Calculated properties

formula & space group & system & theory & remark & isotropic HFCC of ²⁹Si [MHz] & ²⁹Si anisotropic hyperfine parameter b (with A∥ = a + 2b) [MHz] \\
\hline
diamond cubic elemental silicon & Fd-3m, no. 227 & cobalt interstitial (Coᵢ), charge 0, spin 1/2, about D3d symmetry, nucleus: Si with 4 Si at 2.35 to 2.36 Å, 3.55 Å from the atom with the most spin, mean of 6 alike & DD-PBE0 on HSE06 geometries & not HSE06's ground state; the isotropic part lacks core polarization & -2.30 & -0.89 \\
4H-carborundum & - & complex formed by sulfur replacing carbon and titanium replacing silicon (SC–TiSi), 4H polytype, charge +1, spin 1/2, on the quasi-cubic site of C and the quasi-cubic site of Si, about Cs symmetry, nucleus: Si with 4 C at 1.83 to 1.91 Å, 3.23 Å from the atom with the most spin, mean of 2 alike & r2SCAN on HSE06 geometries & not fully relaxed; the isotropic part lacks core polarization & -14.1 & -1.00 \\
alpha-quartz SiO2 & P3221 & Os on Si's site, charge +2, spin 1, about C2 symmetry, nucleus: Si with 4 O at 1.58 to 1.72 Å, 3.27 Å from the atom with the most spin, mean of 2 alike & r2SCAN on HSE06 geometries & the ground state is unsure; the isotropic part lacks core polarization & -4.60 & -0.95 \\
beta-trisilicon tetranitride & - & complex formed by hafnium replacing silicon and magnesium replacing silicon (HfSi–MgSi), charge -1, spin 1/2, about Cs symmetry, nucleus: Si with 4 N at 1.69 to 1.72 Å, 1.69 Å from the atom with the most spin & HSE06 & the isotropic part lacks core polarization & 28.3 & 0.54 \\